CsCd3Sn2 (C2/m), (001) surface plane
functional: DFT-r2SCAN
remark: on (001), O next to Cs, H to Cs and Sn
r²SCAN barrier height ΔE‡ for dissociating adsorbed H2O: 0.99 eV
kinetic barrier to dissociative adsorption of H2O gas with the r2SCAN meta-GGA: 0.41 eV
TS energy for H2O bond scission calculated with the r2SCAN meta-GGA: 0.407 eV

LiCdBO3 (P-1)
functional: HSE06+D3
total magnetic moment per atom: 0.0 μB per atom

K2Sb4S7 (C2/c)
functional: r2SCAN+rVV10
shear modulus: 12 GPa
modulus of elasticity: 30 GPa

YbAl3(BO3)4 (R32)
functional: DFT-r2SCAN
theoretical density: 4.55 g/cm^3
decomposition energy ΔEd (compound minus competing phases): -10 meV atom⁻¹
crystal binding energy relative to isolated atoms: 6.60 eV/atom
observed: density = 4.574 g/cm³ (single crystal, X-ray density, X-ray diffraction)

Th2CI3 (Pbcn), (100) surface plane
functional: r2SCAN+D4
surface energy: 0.2 J/m²

Ca2Ge3O8 (C2/m)
functional: a search for hops corrected in HSE06 (with a learned potential, which alone relaxed some or all structures)
remark: here with no correction for the supercell's size
copper interstitial migration energy along the most favorable pathway (HSE06): 0.623 eV

Ba2ZnTeO6 (Fm-3m)
functional: DFT-r2SCAN
volume per atom: 14 Å³ per atom

TiFe7 (Im-3m), (100) surface plane
functional: DFT-r2SCAN
surface energy: 2.4 J/m²

MgV3O6 (C2/m)
functional: DFT-r2SCAN
max. atomic moment: 0.93 μB
μ0M: 0.00 T
energy advantage of parallel spin alignment over the best alternative arrangement: -15 meV per magnetic atom

Y3SiN2 (P63/mmc)
functional: DFT (LDA)
volume per atom: 17 Å³ per atom

Bi3SbSe6 (P21/m), (10-3) surface plane
functional: r2SCAN+rVV10
surface energy: 0.3 J/m²

MgV5O10 (P1), (102) surface
functional: r2SCAN+U+rVV10
surface energy: 1.0 J/m²

WNCl3 (P-1)
functional: r2SCAN+D4
theoretical density: 4.01 g/cm^3
decomposition energy ΔEd (compound minus competing phases): -6 meV atom⁻¹

Ag2TeS (Cmc21)
functional: DFT-r2SCAN
theoretical density: 6.25 g/cm^3
decomposition energy ΔEd (compound minus competing phases): 59 meV atom⁻¹
crystal binding energy relative to isolated atoms: 2.78 eV/atom
total DOS at the Fermi energy: 0.10 per eV per atom

Be2Pb2AsP3 (C2)
functional: a fit to the RPA's screening (on r2SCAN's bands)
screening wavenumber: 1.21 Å⁻¹

Co2Mn3O8 (Pmn21), element: O, u: Mn 0.7
functional: r2SCAN+U with 0.7 eV on Mn
formation energy of a surface O vacancy: 2.40 eV

FeZr31N32 (Pm-3m)
functional: DFT-r2SCAN
remark: the magnetic order is undecided
max. atomic moment: 3.30 μB
μ0M: 0.00 T
magnitude of the spin polarisation of the Fermi-level density of states: 0.00 %

TaAl (Cmmm)
functional: RPBE
remark: −0.13 eV on another face
ΔE_H (RPBE): -0.692 eV

Ti3GeO8 (P2/m)
functional: DFT-r2SCAN
computed energy gap: 2.0 eV

La17Sc6SbO36 (P1)
functional: DFT-HSE06
volume per atom: 16 Å³ per atom

ScNiGa5 (P4/mmm), (112) surface plane
functional: DFT-r2SCAN
remark: on (112), C next to Ga, O to Ga and Sc
r²SCAN barrier height ΔE‡ for dissociating adsorbed CO2: 0.42 eV
TS energy for CO2 bond scission calculated with the r2SCAN meta-GGA: 0.14 eV

thiospinel CoRh2S4 (Fd-3m)
functional: DFT-r2SCAN
computed energy gap: 0.5 eV

Ca2Au6Sb (P-3)
functional: DFT-r2SCAN
total magnetic moment per atom: 0.0 μB per atom

Ti3Zn2O (P4132), (310) surface plane
functional: DFT-r2SCAN
work function: 3.9 eV